First-principles data

ZrTi3CrMn3Fe4 (No. 8)
functional: DFT (r2SCAN)
formation energy: -0.15 eV/atom

silver zinc arsenide (AgZnAs) (No. 216)
functional: r²SCAN+rVV10
formation energy: 0.04 eV/atom

Fe6Ni2Al intermetallic (No. 148)
functional: DFT (r2SCAN)
formation energy: -0.10 eV/atom

BaGe2O4 (No. 14)
functional: DFT (r2SCAN)
formation energy: -2.12 eV/atom

hexagonal Laves phase CeOs2
functional: DFT (r2SCAN)
formation energy: -0.24 eV/atom

strontium tin tungsten oxide (Sr2SnWO6) (No. 4)
functional: DFT (r2SCAN)
formation energy: -2.60 eV/atom

Y3Fe4B4H2 (No. 139)
functional: DFT (r2SCAN)
formation energy: -0.45 eV/atom

Ga4Sb2O9 (No. 55)
functional: DFT (r2SCAN)
formation energy: -1.86 eV/atom

gallium niobium oxide (Ga2NbO5) (No. 7)
functional: DFT (r2SCAN)
formation energy: -2.34 eV/atom

Ga2TiO4Se (P1)
functional: r²SCAN+U+rVV10
formation energy: -2.23 eV/atom

Nb3C3Sb (No. 11)
functional: DFT (r2SCAN)
formation energy: -0.51 eV/atom

strontium copper oxide (SrCuO) (No. 63)
functional: DFT (r2SCAN)
formation energy: -1.87 eV/atom

niobium silicide (Nb5Si2) (No. 69)
functional: DFT (r2SCAN)
formation energy: -0.48 eV/atom

lithium manganese oxide (Li25MnO13) (No. 12)
functional: hybrid DFT (HSE06)
formation energy: -1.80 eV/atom

platinum germanide (Pt4Ge5) (No. 36)
functional: DFT (r2SCAN)
formation energy: -0.37 eV/atom

BiGeTe3 (No. 148)
functional: r²SCAN+rVV10
formation energy: -0.19 eV/atom

cesium titanium oxide (Cs23Ti12O35) (No. 1)
functional: r²SCAN+U
formation energy: -2.58 eV/atom

yttrium nickel nitride (Y3Ni6N) (No. 12)
functional: DFT (r2SCAN)
formation energy: -0.59 eV/atom

MnSiO4 (No. 109)
functional: DFT (r2SCAN)
formation energy: -2.42 eV/atom

CaPd2O2(SeO4) (P-1)
functional: DFT (r2SCAN)
formation energy: -1.18 eV/atom

iron aluminum germanide (Fe3Al4Ge) (No. 129)
functional: DFT (r2SCAN)
formation energy: -0.15 eV/atom

magnesium cobalt oxide (MgCo2O3) (No. 164)
functional: r²SCAN+U
formation energy: -1.83 eV/atom

SnGeO (No. 40)
functional: r²SCAN+rVV10
formation energy: -0.74 eV/atom

zirconium oxide (Zr3O) (No. 166)
functional: DFT (PBEsol)
formation energy: -1.42 eV/atom

CaTcSiO5 (C2/c)
functional: DFT (r2SCAN)
formation energy: -2.67 eV/atom

zirconium silver silicide (ZrAg3Si) (No. 83)
functional: DFT (r2SCAN)
formation energy: -0.08 eV/atom

sodium cobalt diphosphate (Na2CoP2O7) (No. 113)
functional: r²SCAN+U+rVV10
formation energy: -2.31 eV/atom

Mn3SiSe5 (No. 2)
functional: r²SCAN+rVV10
formation energy: -0.76 eV/atom

Li3BP2O8 (P-1)
functional: DFT (r2SCAN)
formation energy: -2.53 eV/atom

Bi2AsSe3 (P-3m1)
functional: r²SCAN+D4
formation energy: -0.32 eV/atom

copper sesquioxide (Cu2O3) (No. 43)
functional: SCAN
formation energy: -0.58 eV/atom

Co2Hf2NbN5 (P1)
functional: DFT (r2SCAN)
formation energy: -1.09 eV/atom